| compound | space group | method | mixing energy relative to RbCdYBr₆ and RbCdYCl₆ in the P312 structure [meV per atom] |
|---|---|---|---|
| RbCdYBr₃Cl₃ | P1, No. 1 | r²SCAN-L | -1.890 |